Compound, Space group, Theory, Remark, Result
CoNiGe, P63/mmc, r²SCAN, -, average volume per atom 11.6 Å3/atom
MgPtTe2Br2, "P-3m1, No. 164", r²SCAN+rVV10, -, average volume per atom 28.0 Å3/atom
SrH2, P63/mmc, HSE06, -, computed Eg (direct) 3.97 eV
Cs2CoO3, "Cc, No. 9", r²SCAN+U, the magnetic order is undecided, net spin moment 0.50 Bohr magnetons per atom
LiSr5Si2Bi, "Imm2, No. 44", r²SCAN, -, net spin moment 0.00 Bohr magnetons per atom
CaCdS2, "F-43m, No. 216", r²SCAN, -, computed band-gap energy 2.30 eV
Li4UZrN4, "P-3m1, No. 164", r²SCAN, -, "maximum on-site magnetic moment 1.55 μ_B; magnetisation μ0M 0.22 T; absolute DOS spin polarization at EF 100 %; lowest energy among non-FM spin configurations, referenced to FM 0.0 meV per magnetic atom"
Tl2Fe3S4, "Ibam, No. 72", r²SCAN, -, formation energy per atom -0.55 eV atom⁻¹